Computed values

| crystal | space group | theory | result |
|---|---|---|---|
| SbAsP2 | P1, #1 | PBE+D3(BJ) | calculated density 5.054 g/cc; average nearest-neighbor distance 2.425 Å; average bond length from As to its 3 closest atoms 2.405 Å; average bond length from Sb to its 3 closest atoms 2.585 Å |
| SrCaSn2O6 | Fm-3m | GGA-PBE | calculated density 5.598 g/cc; average nearest-neighbor distance 2.214 Å; lattice parameter a 8.179 Å; average bond length from Ca to its 12 closest atoms 2.892 Å; average bond length from Sr to its 12 closest atoms 2.892 Å |